DFT results

HSE06 ΔSCF run on amorphous HfO2 on an amorphous In3GaZn2O8 substrate, Zn atom (bonded to 3 O at 1.89 to 2.01 Å and 1 N at 1.96 Å; bonded to the added N; 1.4 Å into the amorphous In3GaZn2O8 from the interface) at an O vacancy with added NH (charge 0; 0.1 Å into the amorphous In3GaZn2O8 from the interface) in a stack (remark: atoms' shifts narrowly missed their lab check; one small model of the interface; a lower structure may be missing) finished: core-level Zn 2p binding-energy shift (relative to the same atom without the defect) = -0.21 eV
transition-state theory on RPBE//r²SCAN+rVV10 run on hydroxylated α-Al2O3(0001) slab carrying 15.3 bridging OH groups per square nanometre, reaction O-H* + TaF5 → O-TaF4* + HF (first ligand exchange), 1.37 nm² cell (remark: r2SCAN+rVV10 missed its lab check on barriers) finished: log10 of the rate constant of crossing the barrier in s⁻¹ (from the adsorbed state, 100 °C) = -3.9, log10 of the rate constant of crossing the barrier in s⁻¹ (from the adsorbed state, 200 °C) = -0.7, log10 of the rate constant of crossing the barrier in s⁻¹ (from the adsorbed state, 300 °C) = 1.3, log10 of the rate constant of crossing the barrier in s⁻¹ (from the adsorbed state, 400 °C) = 2.8
RPBE on r²SCAN geometries run on Pd-for-Ti substitution in amorphous TiB2, mean over sites (remark: not checked against measurements; a learned potential made the glass; some hops end in hardly any well; sites were chosen for an easy hop of the host's atom) finished: barrier to hop into a neighbouring Ti vacancy = 0.82 eV
PBEsol on HSE06 geometries run on Si, Ni interstitial defect complexed with Zn on a lattice site, charge 0, spin 1, about C3v symmetry, nucleus: Si with 3 Si at 2.34 to 2.36 Å, 1 Ni at 2.49 Å and 1 Zn at 2.51 Å, 2.49 Å from the atom with the most spin, mean of 3 alike (remark: the ground state is unsure; the isotropic part lacks core polarization) finished: isotropic ²⁹Si hyperfine coupling a = -31.2 MHz, axial ²⁹Si hyperfine coupling b (A∥ = a + 2b) = -9.03 MHz
r²SCAN ΔSCF on r²SCAN+rVV10 geometries run on clean anatase TiO2(101) surface, N atom (bonded to 2 C, and to Ti of the surface) of intact adsorbed pyridine, coverage 0.86 per nm² finished: core-level N 1s binding energy (from the vacuum level of the adsorbate-free surface, calibrated to one measured line) = 405.13 eV
DFT-r2SCAN run on amorphous oxide of Ga and Zn in the atomic ratio 1:1, Ga atom (bonded to 4 O; 3.57 Å from the defect) at an O vacancy holding two H (charge +2; as one H on metal and a hydroxyl; the missing O was bonded to 2 Ga and 1 Zn; nearest metals Zn at 1.7 Å, Ga at 1.8 Å, Ga at 3.0 Å, Ga at 3.1 Å and Ga at 3.6 Å) (remark: such values missed their lab check; a learned potential made the glass; includes a lasting rearrangement of the glass) finished: quadrupole coupling C_Q of ⁷¹Ga = -18.5 MHz, field-gradient asymmetry η = 0.78
RPBE on r²SCAN+rVV10 geometries run on a shorted capacitor of polar (Pca21) ZrO2 (001) between VO2-ended SrVO3(001) electrodes, 8 cation planes thick, cubic perovskite SrVO3 strained to fit the film, abrupt single-domain model, polarization counted from cubic fluorite (remark: the same calculation in r2SCAN+rVV10 missed its lab check; the electrode is strained by up to 6.3%; an electrode reconstructed; sensitive to spin; includes any change in the interface's bonding) finished: change in the electron barrier on polarization switching (pointing away from the electrode minus toward it) = -1.34 eV
harmonic transition-state theory on r²SCAN+rVV10//rev-vdW-DF2 run on the reaction Ru(acac)2(CO)2* → Ru(acac)2(CO)* + CO* on Ru(0001) precovered with 3.8 NH per nm², 1.59 nm² cell, acac: acetylacetonate (remark: the same calculation in rev-vdW-DF2 missed its lab check on clean surfaces' barriers; any barrier to entering the layer is left out; may be too fast, as any rise to the separated fragments isn't counted) finished: log10 of the reaction probability per collision from the gas (300 °C, if the layer doesn't block it) = 0.0
rev-vdW-DF2//r²SCAN+rVV10 run on initially bare GaAs(110), after adsorbing 4.4 HCl per nm², reaction HCl(g) → HCl(surface, split or whole), 1.35 nm² cell (remark: r2SCAN+rVV10 missed its lab check on metals) finished: mean reaction energy (from zero up to this coverage) = -1.25 eV, mean reaction energy (from 2.2 per nm² up to this coverage) = -1.30 eV
r²SCAN ΔSCF run on MIM structure with a monoclinic HfO2(010) dielectric and TiN(001) electrodes, O atom (bonded to 3 Hf at 2.02 to 2.26 Å; 2.4 Å from the defect's centre; 4.5 Å into the monoclinic HfO2(010) from the electrode's outer plane) at an O vacancy (4.4 Å into the monoclinic HfO2(010) from the electrode's outer plane) in a stack (remark: atoms' shifts narrowly missed their lab check; one small model of the interface; the stack has a lower, rebuilt form) finished: core-level O 1s binding-energy shift (relative to the same atom without the defect) = 0.31 eV
PBEsol ΔSCF on r²SCAN+rVV10 geometries run on OH/H-terminated Ge(100)-(2×1) (one of each per dimer, all OH on the same side of the dimer row), Cl atom (in BCl2; bonded to B; one of 2 alike) of reacted BCl3 (split into BCl2HO (with OH from the slab, with no bond to the surface) and Cl (on Ge)), coverage 0.78 per nm² (remark: not checked against measurements; other products may be lower) finished: core-level Cl 2p3/2 binding-energy shift (relative to Cl bonded to B in gaseous BCl3) = -2.34 eV
LAK on r²SCAN+rVV10 geometries run on 2H-stacked MoTe2 (P63/mmc) in which arsenic substitutes for 1.56% of the tellurium atoms (impurity density 4.1×10²⁰ cm⁻³), bulk layered crystal, periodic array of neutral dopants, at the undoped r2SCAN+rVV10 lattice, no spin-orbit coupling (remark: the same calculation in HSE06 missed its lab check; the sampled k-points may miss some valleys) finished: optical effective mass (undoped host with as many holes in jellium) = 1.15 m_e, unscreened plasma energy (undoped host with as many holes in jellium) = 0.698 eV
ωB97M-V//r²SCAN+rVV10 run on (-111)-oriented HfF4 surface, reaction HfH* + F* + H2(g) → HfH2* + HF(g) at a top Hf atom (originally bonded to 6 F), 1.78 nm² cell (remark: not checked against measurements) finished: reaction energy of the ligand's uptake = 2.11 eV
DFT-r2SCAN run on amorphous 4:1:1 indium-gallium-zinc oxide, O atom (bonded to 2 In and 1 Ga; 2.97 Å from the defect) at an O vacancy (charge 0; the missing O was bonded to 3 In and 1 Zn; nearest metals In at 1.9 Å, In at 2.2 Å, Zn at 2.5 Å, In at 2.6 Å and Ga at 3.2 Å) (remark: not checked against measurements; a learned potential made the glass; with the core hole its sign may differ) finished: initial-state O 1s binding-energy shift (relative to its element's mean in the defect-free film) = -0.53 eV, initial-state O 1s binding-energy shift (relative to the same atom without the defect) = 0.03 eV
LC-ωPBE-D3(BJ)/SMD//B3LYP-D4 run on aqueous reaction of water with the WO3 model cluster WO2(OH)-OWO2OH that breaks the W–O bond, 1 further explicit water, in pure water, hydrolysis (remark: this method missed its lab check; includes the metal's uptake of water; the metal may hold too few waters; forms with a further bridge, which can be much lower, were left out) finished: Gibbs energy of the reactant complex relative to the separated reactants (25 °C) = -19.2 kJ/mol, Gibbs energy of the transition state relative to the separated reactants (W-O breaks, 25 °C) = 17.7 kJ/mol, Gibbs energy of the product complex relative to the separated reactants (25 °C) = 11.6 kJ/mol
r²SCAN on HSE06 geometries run on rutile GeO2 (P42/mnm), F on O's site next to a vacancy of O, charge 0, spin 1/2, about C2v symmetry, nucleus: O with 3 Ge at 1.87 to 1.98 Å, 1.98 Å from the atom with the most spin, mean of 2 alike (remark: in a test radical the isotropic part was over 25% off the all-electron value) finished: isotropic ¹⁷O hyperfine coupling a = -15.8 MHz, axial ¹⁷O hyperfine coupling b (A∥ = a + 2b) = -1.64 MHz
B3LYP-D4/C-PCM run on the aqueous cleavage of the Si-Ge bond of SiH2(GeH3)-GeH3 (a cluster model of SiGe) by water, 4 further explicit waters, in pure water, direct path with no adduct (remark: this method missed its lab check; ωB97M-V's barriers for Ge and SiGe are far above those from measured etch rates) finished: Gibbs energy rise at 25 °C (between the two points that set ωB97M-V's barrier) = 132.1 kJ/mol
PBE0-D3(BJ)//ωB97X-D3(BJ) run on reactant complex of the gas-phase ligand exchange Rh(Me-amd)(CO)2 + Al(CH3)3 → Rh(CH3)(CO)2 + Al(Me-amd)(CH3)2, singlet; Me-amd: N,N'-dimethylacetamidinate (remark: not checked against measurements) finished: enthalpy at 298 K relative to the separated reactants = -94.3 kJ/mol
r²SCAN+rVV10 run on short-circuited metal-insulator-metal stack of Ni(001), tetragonal P42/nmc ZrO2(100) and Ni(001), 8 cation planes thick, clamped to the polar phase's lattice, pseudocubic indices, fourfold axis in the plane along the polar phase's long axis, fcc Ni strained to fit the film, abrupt single-domain model, planes counted from an interface, mean of both sides (remark: not checked against measurements) finished: density of states at the Fermi level in cation plane 1 = 0.064 per eV per cation, density of states at the Fermi level in cation plane 2 = 0.0054 per eV per cation, density of states at the Fermi level in cation plane 3 = 0.000575 per eV per cation, density of states at the Fermi level in cation plane 4 = 8.65e-05 per eV per cation
r²SCAN+rVV10 on rev-vdW-DF2 geometries run on clean silver (111) surface, ordered monolayer of the alcohol C12H26O (R-OH → RO* + ½ H2, R = dodecyl), 5.56 molecules per nm², 2 per cell (remark: not checked against measurements) finished: reaction energy per molecule (from the uncoated surface and the gas, negative if favourable) = -0.87 eV, work function of the uncoated surface = 4.53 eV
DFT-r2SCAN run on Al3Ru2 (I4/mmm, no. 139), Y solute, rich limits set by the pure elements or spontaneous vacancies, ignoring other compounds (remark: this method missed its lab check; this route is in doubt) finished: equilibrium activation energy of diffusion by Ru vacancies, from its most stable site (Ru-rich) = 7.62 eV, equilibrium activation energy of diffusion by Al vacancies, from its most stable site (Ru-rich) = 3.40 eV, equilibrium activation energy of diffusion by Ru vacancies, from its most stable site (Al-rich) = 3.17 eV, equilibrium activation energy of diffusion by Al vacancies, from its most stable site (Al-rich) = 5.33 eV
HSE06 ΔSCF on r²SCAN+rVV10 geometries run on hydroxylated hexagonal La2O3(0001), with 10.0 OH per nm², surface O atom (bonded to H and 2 La, and to Zr of the adsorbate; donating an H bond to O; level with the adsorbate-free surface's top heavy atom; one of 2 alike) beside the adsorbed product of the step O-H* + ZrCl4 → O-ZrCl3* + HCl, coverage 0.83 per nm² (remark: its lab check passed, but had no case like this; one of several forms of this termination; the surface is metastable, as it has a lower form; the substrate's O line converged slowly; the product may have lower forms; a little less sure, as it converged slowly) finished: core-level O 1s binding-energy shift (relative to the substrate's own line) = 2.63 eV
r²SCAN+rVV10 run on β-Si3N4(0001) with 6.0 NH2/nm² and 6.0 NH/nm², band of the rock of CH3 bonded to Si (the higher in wavenumber of 2 such; 2 modes per cell) at the reacting site after the step N-H* + SiMe3(NMe2) → N-SiMe2(NMe2)* + CH4, 1.5 nm² cell (remark: such values missed their lab check in r2SCAN+rVV10; the product may have lower forms) finished: harmonic wavenumber of the band's lowest mode = 844 cm-1, harmonic wavenumber of the band's highest mode = 855 cm-1
LAK ΔSCF on r²SCAN geometries run on o-Hf0.5Zr0.5O2 layer with TiN(111) contacts on both sides and a surplus of 5.6 O atoms per nm², O atom (bonded to 2 Ti at 2.02 Å and 2 Zr at 2.08 to 2.80 Å; 2.3 Å from the defect's centre; 1.4 Å outside the electrode's outer plane that the polarization points away from) at interstitial F (2.1 Å into the orthorhombic Hf0.5Zr0.5O2 from the electrode's outer plane that the polarization points away from) in a stack (remark: atoms' shifts narrowly missed their lab check; one small model of the interface; the oxide has a head-to-head domain wall; the oxide's binding energies are probably too high) finished: core-level O 1s binding energy (from the Fermi level, calibrated to one measured line) = 530.39 eV